Compound; Symmetry; Functional; Remark; Photon energy at which the absorption coefficient reaches 1 μm⁻¹ [eV]
SrCaSi; Pnma; r²SCAN with independent particles and r²SCAN's gap, where absorption reaches 1 per μm; by direct transitions alone, 0.05 eV above the indirect gap; 0.74
Zn3BeTe4; P-43m; r²SCAN+rVV10 with independent particles and r²SCAN+rVV10's gap, where absorption reaches 1 per μm; by direct transitions alone, 0.10 eV above the indirect gap; 2.39